First-principles data

At the RPBE level, hexagonal Ti$_{2}$AlN [#194] (MAX-phase structure, in shear on (10-10) along [-12-10], other stresses relaxed) (remark: the same calculation in r2SCAN missed its lab check) shows an ideal shear strength (ISS) taken as the first peak in true stress of 19.9 GPa.

According to RPBE, IrSi [Pnma] (MnP-type structure, axes b < a < c, in shear on (001) along [010], other stresses relaxed) (remark: the same calculation in r2SCAN missed its lab check) has an ideal shear strength (ISS) taken as the first peak in true stress of 12.6 GPa.

At the r2SCAN level, hexagonal titanium diboride [#191] (AlB2-type structure, in shear on (0001) along [2-1-10], other stresses relaxed) (remark: this method missed its lab check) shows an ideal shear strength (ISS) taken as the first peak in true stress of 46.6 GPa and a normalized ideal shear strength τ$_{max}$/G of 0.175.

According to PBEsol, tetragonal tin(IV) oxide [#136] (rutile-type structure, in shear on (001) along [010], other stresses relaxed) (remark: the same calculation in r2SCAN missed its lab check) has an ideal shear strength (ISS) taken as the first peak in true stress of 22.0 GPa.

According to RPBE, hexagonal beryllium [#194] (in shear on (0001) along [1-100], other stresses relaxed) (remark: the same calculation in r2SCAN missed its lab check) has an ideal shear strength (ISS) taken as the first peak in true stress of 16.4 GPa.

According to PBEsol, tetragonal titanium monoaluminide [#123] (L10 structure, in shear on (110) along [1-10], other stresses relaxed) (remark: the same calculation in r2SCAN missed its lab check) has an ideal shear strength (ISS) taken as the first peak in true stress of 7.09 GPa.

According to RPBE, cubic scandium trialuminide [#221] (L12 structure, under a constant hydrostatic tension of 2 GPa, in shear on (111) along [11-2], other stresses relaxed, stress and strain counted from the hydrostatic state) (remark: not checked against measurements) has an ideal shear strength (ISS) taken as the first peak in true stress of 5.41 GPa and a critical engineering shear strain at the stress peak of 21 %.

According to PBEsol, cubic ruthenium monosilicide [#221] (in shear on (123) along [-1-11], other stresses relaxed) (remark: the same calculation in r2SCAN missed its lab check; in r2SCAN an instability sets in before the peak) has an ideal shear strength (ISS) taken as the first peak in true stress of 18.5 GPa.

According to rev-vdW-DF2, hexagonal boron nitride [#194] (layered hexagonal structure, in shear on (0001) along [2-1-10], other stresses relaxed) (remark: the same calculation in r2SCAN+rVV10 missed its lab check) has an ideal shear strength (ISS) taken as the first peak in true stress of 0.36 GPa.

At the PBEsol level, ordered Al-for-Ga substitution (1 per 8 Ga sites) in gallium monoarsenide [#216] (neutral Ga7AlAs8 cell of symmetry F-43m, in shear on (111) along [11-2], other stresses relaxed) (remark: not checked against measurements; another distortion may set in much earlier; earlier instabilities weren't tested) shows an ideal shear strength (ISS) taken as the first peak in true stress of 5.00 GPa, a critical engineering shear strain at the stress peak of 28 % and a change in ideal shear strength relative to the pure host of -0.8 %.

At the HSE06 on r²SCAN geometries level, hexagonal carborundum [#186] (wurtzite structure, in shear on (0001) along [1-100], other stresses relaxed) (remark: the same calculation in r2SCAN missed its lab check) shows an ideal shear strength τ$_{max}$ (estimated at the strain where the r2SCAN stress peaks) of 36.4 GPa.

At the PBEsol level, VSi2 [P6222] (C40 structure, in shear on (0001) along [-12-10], other stresses relaxed) (remark: the same calculation in r2SCAN missed its lab check) shows an ideal shear strength (ISS) taken as the first peak in true stress of 22.9 GPa.